DFT results

- TaNaTe2(10-10) slab in No. 194: r2SCAN+rVV10 surface formation energy 0.50 J/m2
- ThLa2(001) slab in No. 71: r2SCAN+rVV10 surface formation energy 1.02 J/m2
- CoWSi(001) slab in No. 40, spin-unpolarized: r2SCAN surface formation energy 2.91 J/m2
- Ag2PbO2 (silver plumbite) in No. 15, (110) surface: r2SCAN surface formation energy 0.61 J/m2
- Co9Ge2Si(123) slab in No. 71: r2SCAN surface formation energy 1.79 J/m2
- Hf4AsN4Te in P-6m2, (0001) surface: r2SCAN surface formation energy 0.43 J/m2
- Ni4ErP2(211) slab in No. 136, spin-unpolarized: r2SCAN surface formation energy 1.67 J/m2
- Ti2HfB6(11-23) slab in No. 166: r2SCAN surface formation energy 3.13 J/m2
- β-tellurium(VI) oxide(11-20) slab: r2SCAN surface formation energy 1.40 J/m2
- Hf7N(11-22) slab in No. 194: PBEsol surface formation energy 2.16 J/m2
- TiCaSrGeO6(11-20) slab in No. 146: r2SCAN surface formation energy 1.29 J/m2
- corundum-type Ta2Mg4O9(10-11) slab: r2SCAN surface formation energy 1.36 J/m2
- Sr3V2O8 (strontium orthovanadate) in No. 166, (01-18) surface: r2SCAN surface formation energy 0.81 J/m2
- GaCsSe2-mC64(10-1) slab in No. 15: r2SCAN+rVV10 surface formation energy 0.42 J/m2
- Mg9Zn3As4Te6 in P3m1, (10-11) surface: r2SCAN+rVV10 (remark: may be polar) surface formation energy 0.74 J/m2
- TlMoP3O12(01-12) slab in No. 148: r2SCAN surface formation energy 0.62 J/m2
- Cu3Li(121) slab in No. 59: r2SCAN surface formation energy 1.26 J/m2
- HfInSc3N5(0001) slab in No. 160: r2SCAN surface formation energy 1.51 J/m2
- Mo3Sc(331) slab in No. 225: r2SCAN surface formation energy 2.29 J/m2
- Re4Mo2V3N8(101) slab in No. 31: r2SCAN surface formation energy 2.71 J/m2
- Mg11BeSi12As24 in P1, (-221) surface: r2SCAN surface formation energy 0.74 J/m2
- Ta3NaN4(01-13) slab in No. 164: r2SCAN surface formation energy 1.27 J/m2
- GeSCl2(100) slab in No. 33: r2SCAN surface formation energy 0.01 J/m2
- Be2SeS(10-10) slab in No. 156: r2SCAN surface formation energy 0.53 J/m2
- PdRb2GeO4(001) slab in No. 2: r2SCAN surface formation energy 0.63 J/m2
- CaSr2F6(105) slab in No. 139: r2SCAN+rVV10 surface formation energy 0.73 J/m2
- HfAcPS2(010) slab in No. 62: r2SCAN+rVV10 surface formation energy 0.94 J/m2
- Sc4Co7Ge in P-3m1, (0001) surface: r2SCAN surface formation energy 1.70 J/m2
- Cu2AgPS4(120) slab in No. 31: r2SCAN surface formation energy 0.22 J/m2
- AgLaOSe(102) slab in No. 129: r2SCAN surface formation energy 0.63 J/m2
- Ni2Pd4Pt3 in I4mm, (107) surface: r2SCAN surface formation energy 1.78 J/m2
- AlTi2S6 in P-31m, (0001) surface: vdW-DF3-opt2 surface formation energy 0.23 J/m2